Simulation summary

Crystal, Symmetry, Case, Functional, Remark, Result
AgSn2As3, Cc, gap: HSE06, an index that was given by hand, with an index that was given by hand, two-pitch best-focus delta of the mask 6.8 nm; thickness needed to block 193 nm light to OD 3 49 nm; image contrast of the mask's dense lines 94.1 %; 193 nm refractive index (RI) of the film 1.75; thin-film extinction coefficient (k) at λ = 193 nm 2.19
La4Pt3, R-3c, -, r²SCAN, -, bulk modulus B0 62 GPa
Hf3Zr2NbN6, C2/m, -, r²SCAN, -, V/N 12 Å^3/atom
MgZn4S5, I-4, temperature: 300, r2SCAN+rVV10, -, "lattice thermal conductivity along the c axis at 300 K (BTE, r2SCAN) 20.30 W/m-K"
RbCu2I2Br, Imm2, -, r2SCAN+rVV10, -, bulk modulus B0 28 GPa
Ca3Ag4I10(001) surface, P-1, -, r²SCAN, -, surface energy σ 0.0 J/m^2
Hf2Zr2C3Cl2, R-3m, -, r2SCAN+D4, -, computed band gap Eg 0.0 eV
barium platinate, Pnma, -, HSE06, -, computed band gap Eg 3.8 eV